Calculated properties

O3 W1 (P21/c, #14); r2SCAN+U; optical dielectric constant: 5.27; lowest optical phonon frequency ω_opt(Γ): 57 cm^-1; wavenumber of the highest vibrational mode at the Brillouin zone center with TO–LO splitting: 1072 cm^-1; frequency of the softest polar mode: 134 cm^-1; static birefringence: 4.97; vs measured: O3 W1 (phase not stated): electronic permittivity = 5 (298 K, evaporated film)